Calculated properties

1. Co2Al9 (P21/c): DFT (r2SCAN) volume 14.7 Å3/atom
2. three-coordinate F in the HfO2 layer of a HfO2 (4.6 nm)/SiO2 (1.6 nm) gate stack with an interface dipole of +0.4 V: HSE06 trap levels in a multiphonon trap-assisted tunnelling and Tsu-Esaki device model log10 of the gate leakage J_leak in A cm⁻² -6.47
3. Si: the Si(001) surface with 3 Si added, structure 8a8bb6: our DFT code (PBEsol) total energy change from the initial state 0.21 eV
4. Ba2As (P-3m1): DFT-PBE magnetic moment 0.00 μB/atom
5. NaBaScGe2O7 (P-1): DFT (r2SCAN) volume 14.3 Å3/atom
6. Ba(OH)2·H2O (Pmc21): evGW0 from r2SCAN Eg^dir (evGW₀) 7.91 eV
7. Sc2ZrTiN4 (I4/mmm): DFT (r2SCAN) volumetric mass density 5.36 g/cm³, energy above the convex hull of competing phases 38 meV/atom, cohesive energy 6.75 eV per atom, DOS at EF 0.27 per eV per atom
8. Nb2SeS3 (Pm): optB86b-vdW volume 20.0 Å3/atom
9. VSbO5 (C2/c): r2SCAN+rVV10 volume 14.1 Å3/atom
10. Gd2MgNi2 (P4/mbm): DFT (r2SCAN) volume 20.5 Å3/atom
11. Mg in 20 nm of Ga17In19N36: VASP (HSE06 on PBE+U geometries) energy of the defect level above the VB edge 0.1122 eV, log₁₀ τ_SRH -4.51 s
12. NaNi2P2 (I4/mmm): DFT-PBE volumetric mass density 4.81 g/cm³, cohesive energy 4.04 eV per atom, DOS at EF 0.56 per eV per atom